## Pt6Si5 (P21/m)
DFT-PBEsol results
volume: 15 Å³/atom

## hexagonal Mg2Ni (P6_222, no. 180)
PW91 results
density of states within about 0.4 eV of the Fermi level: 0.473 states/eV per atom

## RuIrO4 (P2_1/c, no. 14), -1.5% biaxial strain in the (001) plane
DFT-r2SCAN results
lattice constant a: 4.800 Å
lattice constant b: 4.800 Å
lattice constant c: 4.938 Å
density: 10.43 g/cm³
mean distance to the nearest neighbour: 1.972 Å
shortest distance from O to its first shell of neighbours: 1.966 Å

## Cd2Zn2S3Se (P3m1, no. 156), +1.2% uniaxial strain along [1-100]
HSE06@PBE results
computed band gap: 1.6 eV

## ReGe2 (C2/m, no. 12)
DFT-PBEsol results
bulk modulus: 174 GPa

## Ga5AlSb6 (P3m1, no. 156)
r2SCAN+rVV10 results
hole mass (harmonic mean over directions): 0.096 m_e

## PdFe (Pm-3m, no. 221), at 7.5 GPa
SCAN results
volume: 13 Å³/atom

## Cu6AsPO8 (P23, no. 195)
DFT-r2SCAN results
volume: 11 Å³/atom

## Ba2ZrSnO6 (P4/mmm, no. 123), +1% uniaxial strain along [110]
rigid-ion Morse (force field) results
energy relative to the unstrained cell: 1.155 meV/atom
uniaxial stress, positive in tension: 2.529 GPa

## lepidocrocite (HFeO2) (Cmcm, no. 63), at 10 GPa
DFT-r2SCAN results
remark: not the ground state
largest spin moment on one atom: 4.169 μB
observed: HFeO2 (goethite, Pnma) at ambient pressure: ordered moment 3.8 μB (for Fe)

## Na4Au3 (Cmmm, no. 65)
DFT-PBEsol results
energy of formation: -0.2 eV/atom

## Sn4S7Te (P3m1), -1.5% biaxial strain in the (0001) plane
PBE+D3(BJ) results
volume: 23 Å³/atom

## NbTaN2 (P-3m1, no. 164), on the lattice of HfTaN2
PET-OMat-S (machine-learned potential) results
remark: without LO-TO splitting
top optical phonon: 464 cm-1

## In3GaSe3S (P3m1, no. 156), +0.75% biaxial strain in the (0001) plane
PBE+D3(BJ) results
hole mass (harmonic mean over directions): 0.129 m_e
energy relative to the unstrained cell: 0.795 meV/atom
mean in-plane stress, positive in tension: 0.639 GPa

## zirconium ditelluride (ZrTe2) (P-3m1, no. 164)
PBE+D3(BJ) results
elastic constant C13: 16.35 GPa
elastic constant C33: 62.03 GPa
elastic constant C44: 24.82 GPa
Drude plasma energy (mean over directions): 3.157 eV
Drude plasma energy (in the basal plane): 3.550 eV
Drude plasma energy (along c): 2.166 eV

## PbAl2ZrO6 (R32)
DFT-PBE results
density: 6.912 g/cm³
mean distance to the nearest neighbour: 1.991 Å
lattice constant a: 5.344 Å
lattice constant c: 13.06 Å
mean distance from the Pb site to its 3 nearest neighbours: 2.417 Å